Simulation summary

When intermetallic La2Zn5Al [Amm2] is calculated with r²SCAN, the E_f is -0.4 eV/atom.

When MgNiSi2O6 [C2/c] is calculated with r²SCAN+U, the E_f is -2.7 eV/atom.

When CaSn7(SCN)8F8 [Cm] is calculated with r²SCAN+rVV10, the E_f is -0.8 eV/atom.

We ran HSE on SrZnCl4 [I41/a] and found that its E_f is -2.0 eV/atom.

We ran r²SCAN+rVV10 on NbCoSn [F-43m] and found that its E_f is -0.3 eV/atom.

When Cs2Sb3Te6 [C2/m] is calculated with r²SCAN+rVV10, the E_f is -0.5 eV/atom.

We ran r²SCAN on Cd3Zn12CoSe16 (cadmium zinc cobalt selenide) [I-43m] and found that its E_f is -0.8 eV/atom.

When Ta3B4 [Immm] is calculated with r²SCAN, the E_f is -0.8 eV/atom.